First-principles data

Compound, Symmetry, System, Theory, Remark, top zone-centre optical mode [1/cm]
monoclinic SiSeH2, "Cm, no. 8", -, optB88-vdW, without LO-TO splitting, 4141
Mg2CaI6, C2/m, -, r2SCAN+rVV10, without LO-TO splitting, 245
monoclinic Cu-Au-Sn compound Cu3Au2Sn, "C2/m, no. 12", -, DFT (PBEsol), without LO-TO splitting, 197
TeS2, R-3m, -2% biaxial strain in the (0001) plane, HSE06+D3, without LO-TO splitting, 327
monoclinic K2MgZnSTe2, "Cm, no. 8", -, r2SCAN meta-GGA, without LO-TO splitting, 392
monoclinic Al4N3P, "Cm, no. 8", -, HSE06 hybrid DFT, without LO-TO splitting, 666
VRu2Si, Fm-3m, at 10 GPa, DFT-LDA, not the ground state; without LO-TO splitting, 332
FeCu4S4, I-42m, "+3% uniaxial strain along [001], other dimensions held", r2SCAN meta-GGA, without LO-TO splitting, 351